DFT results

Crystal	Symmetry	Case	Theory	Result
Ca5Au2Sn	Fmmm	-	r2SCAN meta-GGA	electronic DOS in a window of about ±0.4 eV centered on the Fermi energy 0.593 states/eV per atom
hexagonal Cu15Ni	P-6m2, no. 187	neutral V_{Cu} center (site 1 of 5), calculated in a cell of 48 atoms	HSEsol	electronic DOS in a window of about ±0.4 eV centered on the Fermi energy 0.251 states/eV per atom
ZrPt6Al	P4/mmm	neutral Pt-on-Zr antisite, 32-atom cell	optPBE-vdW	electronic DOS in a window of about ±0.4 eV centered on the Fermi energy 0.681 states/eV per atom
monoclinic Ti3Hf2Ge4	P21/c, no. 14	-	DFT (PBEsol)	electronic DOS in a window of about ±0.4 eV centered on the Fermi energy 0.601 states/eV per atom
γ-molybdenum monocarbide	-	Pt_{Mo} center, 1 in every 18 substituted	DFT-LDA	electronic DOS in a window of about ±0.4 eV centered on the Fermi energy 0.276 states/eV per atom
cubic BiSnBa2O6	Fm-3m, no. 225	Fe_{Bi} center, 1 in every 4 substituted	MS-PBEl	electronic DOS in a window of about ±0.4 eV centered on the Fermi energy 0.079 states/eV per atom; degree of spin polarisation around EF -9.38 %; total magnetization of the cell 4.798 μB; maximum local spin moment 4.051 μB
monoclinic Ga10Cu3FeBa2	Cm, no. 8	-	DFT (PBEsol)	electronic DOS in a window of about ±0.4 eV centered on the Fermi energy 0.392 states/eV per atom; mixing energy relative to BaFe2Ga5 and BaCu2Ga5 in the Immm structure -12.14 meV atom⁻¹
tetragonal ordered LaZn2Sn0.5Ge1.5	P-4m2, no. 115	neutral V_{La} center, calculated in a cell of 30 atoms	r2SCAN meta-GGA	electronic DOS in a window of about ±0.4 eV centered on the Fermi energy 0.222 states/eV per atom
Ca2Cu3InGa4	P-4m2	-	HSE06 hybrid DFT	electronic DOS in a window of about ±0.4 eV centered on the Fermi energy 0.344 states/eV per atom
tetragonal AlMo14W	P4/mmm, no. 123	neutral V_{Mo} center (site 2 of 5), calculated in a cell of 32 atoms	r2SCAN meta-GGA	electronic DOS in a window of about ±0.4 eV centered on the Fermi energy 0.647 states/eV per atom
Mg4Y5Zn	P4/mmm	Ca substituting for Y (site 2 of 3), 5% Ca	r²SCAN+SOC	electronic DOS in a window of about ±0.4 eV centered on the Fermi energy 0.921 states/eV per atom
AuAs2F12	P-1	-	r²SCAN+D4	electronic DOS in a window of about ±0.4 eV centered on the Fermi energy 0.180 states/eV per atom